With r²SCAN+rVV10, we obtain for CO/graphene (one molecule, free-standing sheet, one C6 ring missing, 6 rim C replaced by N) (chemisorbed) (remark: one such state, which may not be the lowest) a distance dCM along the surface normal from the sheet's mid-plane to the centre of mass of 0.52 Å, an in-plane c.m. offset from the middle of the defect of 0.97 Å, an angle between the line from the molecule's O to its C and the normal that points away from the sheet of 109 degrees, a charge carried by the molecule according to Bader partitioning of 0.58 e, a shortest C(molecule)–N(sheet) distance of 1.51 Å and a O-C bond length in the molecule of 1.188 Å.

Calculations on a single CH4 molecule on a free-standing h-BN monolayer with a pore formed by removing one six-membered ring and passivating each of the 6 edge atoms with one H (TS geometry for crossing the membrane) with r²SCAN+rVV10 yield a distance dCM along the surface normal from the sheet's mid-plane to the centre of mass of 0.42 Å, an in-plane c.m. offset from the middle of the defect of 0.02 Å, a charge carried by the molecule according to Bader partitioning of 0.02 e, a shortest distance from the molecule's H to the sheet's H of 1.64 Å, a shortest C(molecule)–H(sheet) distance of 2.14 Å and a shortest H(molecule)–B(sheet) distance of 2.28 Å.